Calculated properties

compound, case, method, shortest nonbonded distance from adsorbate H to surface H [Å]
"SiH2(NEt2)2 adsorbed on 4H-SiC(0001), with one H on each top Si atom", associative (non-dissociative) adsorption at 0.64 nm⁻², r2SCAN+rVV10, 2.36